We ran r2SCAN+D3(BJ)-ATM+SOC on LaRhAgGa2 (P4/nmm) and found that its DOS within ~0.2 eV of E_F is 0.497 states/eV per atom.
We ran HISS on a (10-11)-oriented surface of Y2Ni2Se (R-3m) (13.4 Å slab) and found that its DOS within ~0.2 eV of E_F is 0.365 states/eV per atom, its spin polarization around the Fermi energy is -12.55 % and its maximum site-projected spin moment is 0.857 Bohr magnetons.
When a (101)-oriented surface of Ca4Ga2N (I41/amd) (9.3 Å slab) is calculated with PBEsol, the DOS within ~0.2 eV of E_F is 0.387 states/eV per atom.
We ran HISS on a (100)-oriented surface of Ca2Ag (I4/mmm) (7.3 Å slab) (remark: doubtful) and found that its DOS within ~0.2 eV of E_F is 0.712 states/eV per atom.